| Crystal | Space group | System | Functional | Result |
|---|---|---|---|---|
| Fe$_{11}$Si$_{5}$ | Pm$\bar{3}$m | - | LDA | electronic DOS in a window of about ±0.4 eV centered on the Fermi energy 0.826 states/eV per atom; near-E$_{F}$ spin polarization 31.72 %; maximum site-projected spin moment 2.508 μ_B |
| V$_{13}$Cr$_{3}$ | Amm2 | neutral vanadium-on-Cr antisite (next to 1 Cr and 7 V), supercell of 32 atoms | PBEsol | electronic DOS in a window of about ±0.4 eV centered on the Fermi energy 1.421 states/eV per atom |